Crystal	Symmetry	Case	Method	Remark	Result
clean (001) face of HfO2 in the monoclinic phase	-	surface Hf atom (bonded to 6 O, and to Cl of the adsorbate; 0.6 Å below the adsorbate-free surface's top heavy atom) beside intact adsorbed MoO2Cl2, adsorbed at an areal density of 0.95/nm²	PBEsol ΔSCF on r²SCAN+rVV10 geometries	its lab check passed, but had no case like this; the surface is metastable, as it has a lower form; partly dissociated, with a bond stretched by over 18%; at best metastable, as a reacted form is lower; a bond of the surface opens; less sure for a transition metal in a compound	EB(Hf 4f7/2) − EB(substrate Hf 4f7/2) 0.06 eV
LiCaGe2	#62	geometry optimized at the r²SCAN level, axis convention b < a < c	HSE06 + Boltzmann transport with a constant relaxation time	the same calculation in r2SCAN missed its lab check on Hall coefficients for a constant mean free path; so anisotropic that a polycrystal's value can lie far from the mean	ordinary Hall coefficient R0 at 295 K in a weak field parallel to a (negative for electron-like carriers) 4.91 ×10⁻¹⁰ m³/C; ordinary RH at 295 K (H ∥ b, low-field limit, negative if electron-like) 16.4 ×10⁻¹⁰ m³/C; weak-field ordinary Hall constant at 295 K for a c-axis field (positive if hole-like) 5.59 ×10⁻¹⁰ m³/C; orientation-averaged normal Hall coefficient at 295 K (low field, negative for n-type conduction) 8.98 ×10⁻¹⁰ m³/C
lone Ru adatom on an Cr-doped Ru(0001) surface (1/4 of top-layer sites substituted)	-	-	PBEsol	the same calculation in r2SCAN+rVV10 missed its lab check on metal adatoms; functionals disagree on its spin; the added element's arrangement is assumed	Ead, free-atom reference (negative for exothermic adsorption) -6.745 eV
bare CoSi2(111), ending in a Si-Co-Si trilayer	-	C atom (bonded to O and Mo, and to Co of the surface) of intact adsorbed Mo(CO)6, coverage 0.91 per nm²	r²SCAN on r²SCAN+rVV10 geometries	at best metastable, as a reacted form is lower	ground-state QTAIM charge of C 0.30 e; Bader charge on core-ionised C, counting the hole's positive charge -0.39 e; number of electrons gained by the adsorbate on core-hole formation from Bader analysis, which overestimates the charge transfer 1.15
wurtzite AlN	#186	pair made of a hydrogen interstitial defect and scandium replacing aluminum, charge -1, Cs symmetry, local vibrational mode: the 3rd highest of 3	r²SCAN	-	fraction of the mode's kinetic energy localized on the defect's H atom 0.94; tilt of the defect H atom's oscillation direction away from the c-axis 8 °
amorphous SiO2 surface with an OH density of 4.1 nm⁻²	-	HfI4 adsorbed on a full inhibitor layer of trimethoxy(propyl)silane (bound by Si(nPr)(OMe)3 + H* → SiC5H13O2* + CH4O; 2.8 per nm²), 1.45 nm² supercell	transition-state theory on HSE06-D3(BJ)//r²SCAN+rVV10	not checked against measurements; one patch of a glass that a learned potential made; the slab has a lower form; with estimated vibrations	log10(k_des/s⁻¹) for molecular desorption at 150 °C 11.0; log10(k_des/s⁻¹) for molecular desorption at 250 °C 12.3
Sc-doped layered hexagonal AlN (27.1% of cation sites, layers held flat)	-	fully relaxed, single Al35Sc13N48 SQS	HSE06 on r²SCAN+rVV10 geometries	this method missed its lab check	calculated bandgap (counting any defect levels) 3.05 eV
ScCu2	#139	r²SCAN geometry	r²SCAN	-	ρ₀λ product along a (constant mean free path approximation) 13.2 ×10⁻¹⁶ Ω m²; product of bulk resistivity and electron mean free path for current along c, with constant mean free path 15.9 ×10⁻¹⁶ Ω m²; ρ·λ (constant-MFP model, with ρ taken as 3/Tr σ) 14.0 ×10⁻¹⁶ Ω m²
pristine p(2×2)-reconstructed Si(100) with buckled dimers	-	O atom (bonded to H and C, and to Si of the surface) of intact adsorbed MeOH, adsorbed at an areal density of 0.85/nm²	PBEsol ΔSCF on r²SCAN+rVV10 geometries	-	binding energy Eb of the oxygen 1s level with respect to the vacuum level of the surface without adsorbates (calibrated to one measured line) 539.92 eV
the reaction SiHI* → SiI* + H* on Si-terminated MnP-type RhSi(011) (axes b < a < c)	-	-	harmonic transition-state theory on RPBE//rev-vdW-DF2	-	log10 kf(200 °C) in s⁻¹ 8.9; log10 kf(300 °C) in s⁻¹ 9.5; log10 kf(400 °C) in s⁻¹ 10.0; 300 °C reverse rate constant per site at unit coverages, log10(k/s⁻¹) 8.3
bare Mo(110) vs. amorphous Si3N4 (4.3 nm⁻² NH2, 4.3 nm⁻² NH)	-	initial uptake of MoCl5 after the inhibitor pyrrole (100 Pa; a full layer wherever it stays), precursor partial pressure 10 Pa	transition-state theory on r²SCAN+rVV10 (no better than guessing on published processes)	this method missed its lab check on sticking probabilities; first steps on ideal surfaces, not a film's selectivity; one patch of a glass that a learned potential made; the limits are for a further step that takes 1 s or no time; the slab has a lower form; this approach missed its lab check on selectivity; uptake on Mo(110) is rough; uptake on Si3N4 is rough	lower bound on log10 of the ratio of uptake rates, Mo(110) to Si3N4, at 550 °C -3.5; upper limit of log10 of the uptake rate on Mo(110) over that on Si3N4 at 550 °C 0.5
wurtzite GaN with Sc on 16.7% of the cation sites	-	(0001) film at +2% biaxial strain, one quasi-random Ga40Sc8N48 cell	LDA	not checked against measurements	longitudinal acoustic velocity along c (open circuit) 7.24 km/s
wurtzite AlN alloyed with Sc at 33.3% of the cation sites	-	fully relaxed, single Al32Sc16N48 SQS	r²SCAN+rVV10	this method missed its lab check	electronic dielectric constant in the basal plane 4.97; ε∞ (E ∥ c) 5.21
the aqueous oxidation of the Si-Si bond of SiHF2-SiH3 (a cluster model of silicon) by HO2⁻	-	3 further explicit waters, etchant at 1 mol/L, multistep oxidation	ωB97M-V/SMD//B3LYP-D4	this method missed its lab check; another path, with a much lower barrier, may be taken instead	Gibbs energy of activation at 25 °C taken as the largest increase from the reactants or any preceding minimum 36.3 kJ mol⁻¹; base-10 logarithm of the per-bond Eyring rate in s⁻¹ at 25 °C and an etchant concentration of 1 mol L⁻¹ 6.4
amorphous In-Ga-Zn oxide (In:Ga:Zn = 1:1:4)	-	Ga atom (neighbours O at 1.83, 1.85 and 1.87 Å; H at 1.61 Å; nearest metal Zn at 2.87 Å; 1.61 Å from the defect) at an O vacancy holding two H (charge 0; as two H on metals; the missing O was bonded to 2 Ga and 1 Zn; nearest metals Zn at 1.9 Å, Ga at 1.9 Å, Ga at 2.1 Å, Ga at 3.0 Å and Ga at 3.1 Å)	r²SCAN	such values missed their lab check; a learned potential made the glass; includes a lasting rearrangement of the glass	⁷¹Ga quadrupole coupling C_Q (eQV_zz/h) -13.6 MHz; quadrupolar asymmetry parameter ηQ 0.38
short-circuited SrRuO3/BaTiO3/SrRuO3 (001) capacitor with a tetragonal P4mm film and RuO2-terminated electrodes	-	17 cation planes thick, ending in BaO, cubic perovskite SrRuO3 strained to fit the film, abrupt single-domain model, with Pb in place of all the outermost cations at its top interface, polarized toward the top interface	r²SCAN+rVV10	not checked against measurements; sensitive to spin; sensitive to spin in the reference capacitor	Δ(E_CBM − EF) at the top interface relative to the stoichiometric termination 0.04 eV